| formula | case | method | remark | result |
|---|---|---|---|---|
| amorphous In-Ga-Zn oxide (In:Ga:Zn = 3:1:1) | In atom (bonded to 5 O; 2.90 Å from the defect) at interstitial H (charge -1; as H on metal; nearest metals In at 2.0 Å, In at 2.0 Å, In at 2.8 Å, In at 2.9 Å and In at 3.0 Å) | r2SCAN | such values missed their lab check, which had only other elements; a learned potential made the glass; usually not the lowest form at this charge; includes a lasting rearrangement of the glass | quadrupole coupling constant C_Q of ¹¹⁵In 179 MHz; EFG tensor asymmetry 0.88 |
| amorphous oxide with a metal composition of In:Ga:Zn = 4:2:3 | In atom (bonded to 5 O; 3.60 Å from the defect) at interstitial H (charge +1; as a hydroxyl; nearest metals Zn at 2.2 Å, Zn at 2.6 Å, In at 2.6 Å, In at 2.7 Å and In at 2.8 Å) | LAK on r²SCAN geometries | such values missed their lab check, which had only other elements; a learned potential made the glass | quadrupole coupling constant C_Q of ¹¹⁵In -156 MHz |